First-principles data

formula	system	method	length of the Sc–Br bond that is cleaved in the reaction [Å]	Sc-Br Mayer bond order (bond broken by the reaction)	length of the Al–C bond that is cleaved in the reaction [Å]	Al-C Mayer bond order (bond broken by the reaction)	r_Sc–C (bond formed during the reaction) [Å]	MBO(Sc–C) for the bond formed during the reaction
reaction intermediate of Sc(CH3)2Br + Al(CH3)3 → Sc(CH3)3 + Al(CH3)2Br (ligand exchange, gas phase)	singlet, with both the old and the new bonds	ωB97X-D3(BJ)	2.58	0.63	2.08	0.68	2.29	0.52